Calculated properties

Within HSE06, Pt on Si's site with added H near the interface of SiO2 on Si0.75Ge0.25(001) strained to Si (3.4 Å into the Si0.75Ge0.25 from interface 1) (remark: one site in one model; one charge is only metastable; not checked against measurements) is found to have an ε(+1/0) − E_VBM, Si₀.₇₅Ge₀.₂₅ of -0.01 eV and an ε(-1/-2) − E_VBM, Si₀.₇₅Ge₀.₂₅ of 1.10 eV.